First-principles data

Task: estimate the ωB97M-V/SMD//B3LYP-D4 result for the aqueous scission of the indium–oxygen bond in InF2(H2O)-OIn(OH)2(H2O) (a molecular model for In2O3) by HF in the presence of H3O⁺ (with 3 extra waters treated explicitly, 1 mol L⁻¹ preassembled etchant, metal first coordinates the incoming group) (remark: this method missed its lab check; rough, as its top isn't a saddle; the metal has fewer neighbors than in many solids, so may react far more easily than its film; the metal may hold too few waters; ωB97M-V's barriers on metals are below measured ones; forms with a further bridge, which can be much lower, were left out).
Answer: ΔE‡_elec(gas) contribution to ΔG‡ (25 °C) 19.9 kJ/mol, continuum solvation correction ΔΔG_solv to the free-energy barrier at 25 °C 37.2 kJ/mol, ΔZPE term of the free-energy barrier ΔG‡ at 25 °C 4.7 kJ/mol, thermal enthalpy part of the Gibbs energy barrier at 25 °C -4.5 kJ/mol and −TΔ‡S (25 °C) 9.2 kJ/mol

Q: What does a collision-limit estimate on PBE0-D3(BJ) give for the gas-phase reaction SiCl3(OMe) → SiCl2(OMe) + Cl (remark: not checked against measurements)?
A: The upper-limit estimate of log10(k_∞ / s⁻¹) at T = 200 °C is -32.9, the upper-limit estimate of log10(k_∞ / s⁻¹) at T = 300 °C is -24.1 and the upper-limit estimate of log10(k_∞ / s⁻¹) at T = 400 °C is -17.9.

Q: What does RPBE//rev-vdW-DF2 give for a (310)-oriented surface of CoSi2 (cobalt disilicide) (Fm-3m) (remark: not checked against measurements)?
A: The work function φ is 4.49 eV.
Measurements on CoSi2 (Fm-3m) find a work function of 4.62 eV (polycrystal).

Task: estimate the r²SCAN result for an As–C defect pair (As_Si–C_O) in alpha-quartz silicon(IV) oxide (P3221) (charge 0, C1 symmetry, local vibrational mode: the 2nd highest of 2, an asymmetric Si-C-As stretch, in a phonon gap) (remark: its lab check passed, but had no case like this; may lie within the host's longitudinal optical band).
Answer: harmonic isotope shift ν(¹³C) − ν(¹²C) for substitution of the defect C atom -24.4 cm-1 and Δω_harm (²⁸Si→³⁰Si, one Si at 1.85 Å from defect C) -3.7 cm-1

Q: What does r²SCAN ΔSCF give for a F–O defect pair (F_i–O_i) in 4H-carborundum (4H polytype, charge +1, on the C site with 4 Si at 1.88 to 1.90 Å, atom: O with 1 C at 1.40 Å and 2 Si at 1.74 to 1.86 Å, part of the defect) (remark: such values missed their lab check)?
A: The O 1s core-level shift with respect to O_C in the +2 charge state is 0.00 eV, the initial-state component of the O 1s XPS chemical shift, referenced to oxygen substituting for carbon in the +2 charge state is -0.94 eV and the core-hole screening contribution to the O 1s binding-energy shift with respect to substitutional O_C with charge +2 is 0.94 eV.

Q: What does r²SCAN+rVV10 give for a polar o-phase (Pca21) ZrO2 (100) film with 6 layers of metal ions and vacuum on both sides (polar direction c, surface excess of 2 O per 26 Å² on each side, as peroxo species) (remark: not checked against measurements; the k-mesh can miss a band edge)?
A: The E_vac − E_CBM(bulk) averaged over both faces is 4.62 eV.

Task: estimate the HSEsol result for a Ti dopant on a Hf site in monoclinic hafnium(IV) oxide (ground-state configuration in each charge state) (remark: not checked against measurements).
Answer: relaxation volume at charge +1, Fermi level at the top of the valence band -6.6 Å^3 and relaxation volume (charge state +1, electron reservoir at the CBM) -4.8 Å^3

Task: estimate the ωB97X-D3(BJ) result for the gas-phase reaction Si(CH3)3(N(CH3)2) + Si(OH)(CH3)(OSiH3)2 → Si(CH3)(OSiH3)2(OSi(CH3)3) + HN(CH3)2 (second reactant: a molecular model of a silanol beside a methyl; surface modeled: a low-k organosilicate).
Answer: reaction entropy ΔS_r (298 K, 1 bar) -29.8 J/(mol K) and change in zero-point energy on reaction 5.6 kJ/mol

Task: estimate the RPBE//r²SCAN+rVV10 result for the reaction Bi (adatom) + As (top layer) → Bi (top layer) + As (adatom) (an adatom's exchange into the top layer) on clean InAs(110) (1.57 nm² cell) (remark: not checked against measurements; a lower path may exist).
Answer: activation energy E_a 1.02 eV and reverse barrier height E_b,rev 0.46 eV

Task: estimate the harmonic transition-state theory on optB88-vdW//rev-vdW-DF2 result for HI* → H* + I* on Mo(111) (remark: the same calculation in rev-vdW-DF2 missed its lab check on barriers).
Answer: lg(k_fwd/s⁻¹) at 200 °C 12.2, lg(k_fwd/s⁻¹) at 300 °C 12.3, lg(k_fwd/s⁻¹) at 400 °C 12.4, common logarithm of the rate constant of the back reaction in s⁻¹ per site, at 300 °C and unit coverages -9.1 and log10 γ at 300 °C, γ = reaction probability per gas-surface collision 0.0

Q: What does transition-state theory on r²SCAN+rVV10 give for the reaction O-[C5H13O2Si]* + MoO2Cl2 → O-MoOCl2(O[C5H13O2Si])* at a full inhibitor layer of trimethoxy(propyl)silane (bound by Si(nPr)(OMe)3 + H* → SiC5H13O2* + CH4O; 1.6 per nm²) on amorphous Ta2O5 with 4.7 OH/nm² (1.27 nm² supercell, gas pressure 10 Pa) (remark: not checked against measurements; one patch of a glass that a learned potential made; the slab has a lower form; with estimated vibrations)?
A: The log10 of the pre-exponential factor for the reaction from the adsorbed state in s⁻¹ at 400 °C is 13.2 and the log10 of the first-order rate constant for reaction of the adsorbed species, in s⁻¹, at 400 °C is 2.1.

Q: What does GGA-PBEsol give for Ti-substituted Pca2₁ Hf0.5Zr0.5O2, 6.25% of cation sites (unstressed, a single quasi-random Hf15Zr15Ti2O64 supercell, uniform P reversal in which polar and spacer layers trade places) (remark: not checked against measurements)?
A: The E_reversed − E_initial (dopants fixed in place) is -0.1 meV per formula unit and the P_sp (half the switching charge along c) is 54.2 μC cm⁻².

Task: estimate the LAK on r²SCAN geometries result for W-doped β-Ga2O3 (C2/m, 2.5% of Ga sites substituted, 9.5×10²⁰ cm⁻³) (charge-neutral periodic doping, site bonded to 6 oxygen atoms, cell fixed to the undoped r2SCAN lattice, no spin-orbit interaction) (remark: the same calculation in HSE06 missed its lab check; dopant states pin the Fermi level, so the carrier count is an estimate).
Answer: calculated Δ(E_C − E_V) on doping for the host-like band edges 0.085 eV

Q: What does LAK on r²SCAN geometries give for a Ga atom (bonded to 4 O at 1.83 to 1.88 Å) (the lower in coupling of 2 such) in amorphous multicomponent oxide with In, Ga and Zn cations in a mole ratio of 2:2:1 (quenched, defect-free, sample ID 1) (remark: such values missed their lab check; a learned potential made the glass)?
A: The ⁷¹Ga quadrupole coupling C_Q (eQV_zz/h) is -18.1 MHz.

Q: What does r²SCAN+rVV10 give for an inhibitor layer of butyltrihydroxysilane (bound by Si(nBu)(OH)3 → SiC4H11O3* + ½ H2) on pristine Ru(0001) (A = 1.57 nm², θ = 0.6 molecules nm⁻²)?
A: The mean interatomic distance of the O-Ru bonds to the surface is 2.20 angstrom, the mean net Bader charge of the largest adsorbed fragment per molecule is -0.58 e and the shift in the slab cell's dipole moment on inhibitor coverage, relative to the uninhibited surface (positive end towards vacuum counted as positive) is 0.48 e Å.

Q: What does LDA give for rutile TiO2 with 1 Ti replaced by Ca and 2 by Ta in a supercell of 8 formula units (lowest-energy arrangement identified, zero stress, space group Cm (No. 8), axes of the ideal rutile cell with a ≤ b) (remark: the same calculation in r2SCAN+rVV10 missed its lab check; the cell is polar, so this may be a frozen ferroelectric's response; undoped rutile TiO2 comes out much too soft)?
A: The frequency of the soft mode polarized along a is 59 cm-1, the soft-mode frequency along the b axis is 59 cm-1, the soft-mode wavenumber along c is 104 cm-1, the proportion of the ionic dielectric response along a arising from the soft phonon is 0.24, the soft-mode fraction of the ionic dielectric tensor component ε_ion,bb is 0.24 and the soft-mode dielectric strength normalised to the sum over all polar phonons (E ∥ c) is 0.32.

Q: What does optB88-vdW//rev-vdW-DF2 give for the reaction AlH(CH3)2Cl* + RhCl2* → AlH(CH3)Cl* + Rh(CH3)Cl2* on the Al/Rh-terminated RhAl(110) surface (remark: this method puts whole depositions too far uphill; a bond is so stretched that an adsorbate may be little more than its pieces)?
A: The Δ_rE for separately adsorbed species is 0.07 eV.

Q: What does B3LYP-D4/C-PCM give for the aqueous cleavage of the Si-O bond of Si(OSiH3)2(CH3)-OSiH3 (a cluster model of a low-k organosilicate) by H2O2 (keeping its O-O bond) (3 further explicit waters, etchant at 1 mol/L, associative path) (remark: this method missed its lab check)?
A: The free energy difference at 25 °C between the two points that fix the ωB97M-V barrier (upper minus lower) is 114.0 kJ/mol.

Task: estimate the transition-state theory with Eckart tunneling on PW6B95-D3(BJ)//ωB97X-D3(BJ) result for the gas-phase abstraction Ru(EtCp)(dmpd) + OH → Ru(CH3C(CH2)CHC(CH2)CH2)(EtCp) + H2O (dmpd: 2,4-dimethylpentadienyl) (remark: not checked against measurements; part of the path wasn't followed, so the barrier may be higher; overstated, as the saddle lies below the reactants).
Answer: log10 rate constant (cm3 molecule-1 s-1, 100 °C, high-P limit) -12.9, log10 rate constant (cm3 molecule-1 s-1, 200 °C, high-P limit) -13.0, log10 rate constant (cm3 molecule-1 s-1, 300 °C, high-P limit) -13.0 and log10 rate constant (cm3 molecule-1 s-1, 400 °C, high-P limit) -13.0

Task: estimate the r²SCAN+rVV10 result for wurtzite ZnO alloyed with Na and Al at 8.33% and 8.33% of the cation sites, respectively (fully relaxed, single Zn40Na4Al4O48 SQS) (remark: not checked against measurements).
Answer: √(C_33^D/ρ) 6.31 km s⁻¹

Q: What does HSE06 on r²SCAN geometries give for an In atom (neighbours O at 2.12, 2.13, 2.15, 2.16 and 2.28 Å; nearest metal In at 3.08 Å; 2.23 Å from the defect) at an O vacancy (charge +1; the missing O was bonded to 2 In and 1 Ga; nearest metals In at 1.9 Å, Ga at 2.2 Å, In at 2.2 Å, Zn at 3.8 Å and In at 3.9 Å) in amorphous In-Ga-Zn oxide (In:Ga:Zn = 2:1:1) (remark: a learned potential made the glass; this form is never the stable one in HSE06)?
A: The s-like net spin within the atom's PAW radius is 0.004 electrons, the p component of the local spin magnetization in the PAW sphere is 0.009 electrons and the d spin density integrated over the atom's PAW sphere is 0.007 electrons.

Task: estimate the ωB97M-V//ωB97X-D3(BJ) result for gaseous SbS2 (name: antimony disulfide) (remark: spin-contaminated).
Answer: S 3p AO contribution to the ionized MO (vertical ionization) 84 %, Sb 5s AO contribution to the ionized MO (vertical ionization) 7 %, Sb 5p AO contribution to the ionized MO (vertical ionization) 7 % and hole-orbital RMS radius (vertical ionisation) 1.9 angstrom

Q: What does ωB97M-V//r²SCAN+rVV10 give for the reaction Zn(OCH3)* + CH3OH(g) → Zn(OCH3)2* + H* (on O) at a top Zn atom (originally bonded to 3 O) on pristine wurtzite ZnO(10-10) (simulation cell with a 1.34 nm² cross-section parallel to the surface) (remark: not checked against measurements; a state may be metastable)?
A: The reaction energy of the ligand uptake step is -1.49 eV.

Task: estimate the rev-vdW-DF2 result for an ordered monolayer of the phosphonic acid C18H39O3P (R-PO(OH)2 → RPO3* + H2, R = octadecyl) on clean copper (111) surface (5.21 molecules/nm², 2 per cell) (remark: this kind of calculation missed its lab check; includes a rearrangement of the surface).
Answer: adlayer thickness from the outermost atom of the uncoated surface to that of the adsorbates, disregarding hydrogen 23.5 angstrom